* 4H-silicon carbide, pair made of a Mg substitutional on Si and an O substitutional on C, 4H polytype, charge -1, spin 1/2, on the hexagonal site of C and the quasi-cubic site of Si, about Cs symmetry, nucleus: Si with 4 C at 1.88 to 1.90 Å, 2.72 Å from the atom with the most spin, mean of 2 alike: HSE06 (remark: the isotropic part lacks core polarization) isotropic part of the ²⁹Si hyperfine tensor -32.2 MHz, b(²⁹Si) (A∥ = a + 2b) -1.32 MHz